Computed values

1. (010)-oriented TiAlV2C4 surface [C2/m], 7.4-Å-thick slab: r2SCAN meta-GGA average nearest-neighbor distance 1.992 Å, distance between the top and bottom atomic planes of the slab 6.130 Å, minimum atomic pair distance r_min 1.906 Å
2. LaLuRh5B4 [Fmm2]: DFT (PBEsol) formation enthalpy -0.70 eV per atom
3. MnPt4Co4 [I4/mmm]: r2SCAN meta-GGA magnetic moment 1.41 μB per atom
4. (110)-oriented Zr2TiNb2N5 surface [I4mm], 8.8-Å-thick slab: HSE12s computed energy gap 0.00 eV